{"compound": "InGaZnO4 in a low-density amorphous state at 5.53 g/cm³", "system": "Zn atom (bonded to 4 O at 1.90 to 2.00 Å), non-defective cell, melt-quench realization 7", "method": "DFT-r2SCAN", "remark": "such values missed their lab check; a learned potential made the glass", "⁶⁷Zn quadrupolar coupling constant C_Q [MHz]": 24.1, "quadrupolar asymmetry parameter ηQ": 0.27}